Simulation summary

According to r²SCAN+U, rhombohedral BaNi₃V₂O₈(OH)₂ in #166 has an elastic modulus c11 of 162 GPa, an elastic modulus c12 of 70.1 GPa, an elastic modulus c13 of 65.8 GPa, an elastic modulus c33 of 194 GPa, an elastic modulus c44 of 30.3 GPa and an elastic modulus c14 of 1.3 GPa.

At the r²SCAN+rVV10 level, monoclinic La₄GaSe₂S in #10 shows a La 5d orbital occupancy per atom of 2.0, a mean energy of the filled lanthanum 5d states measured from the Fermi level of -2.70 eV, a La 4f orbital occupancy per atom of 0.2, a mean energy of the filled lanthanum 4f states measured from the Fermi level of -2.22 eV, a Ga 4s orbital occupancy per atom of 1.2 and a mean energy of the filled gallium 4s states measured from the Fermi level of -5.55 eV.

At the r2SCAN meta-GGA level, tetragonal Na₂BaPa₂O₇ in #139 shows a shortest Pa–O bond length of 2.05 Å, a shortest Na–O bond length of 2.35 Å and a shortest Ba–O bond length of 2.95 Å.

At the r²SCAN+U level, Na2NiInO4 in P2/m shows a worst-axis ρ_0λ of 342 ×10⁻¹⁶ Ω m² and a spin polarisation of the current of 100 %.

According to r2SCAN meta-GGA, monoclinic La₂Rh₆Sb in #12 has an average atomic basin volume of lanthanum from Bader analysis of 20.2 Å3, an average atomic basin volume of rhodium from Bader analysis of 18.3 Å3 and an average atomic basin volume of antimony from Bader analysis of 20.2 Å3.

According to r2SCAN meta-GGA, cubic Rb₂CaNpO₆ in #225 has a real permittivity ε′ at 633 nm of 4.2 and an imaginary permittivity ε″ at 633 nm of 0.73.

At the r²SCAN+U level, trigonal RbCdUBr₆ in #163 shows a computed E_g^dir of 1.67 eV and a computed E_g (with SOC) of 1.41 eV.

According to GW (G0W0@r²SCAN), rhombohedral FeF₃ has a computed E_g^dir of 5.55 eV, a computed E_g (with SOC) of 5.53 eV, a quasiparticle weight at the valence band maximum of 0.72 and a quasiparticle residue at the bottom of the conduction band of 0.65.